First-principles data

At the HSE06 level, Ba2ZrMnO6 in Fm-3m (remark: not the ground state) shows a formation energy of -2.83 eV/atom.
At the r2SCAN-L level, Pb3MgSnS5 in R3m, rhombohedral shows a formation energy of -0.79 eV/atom.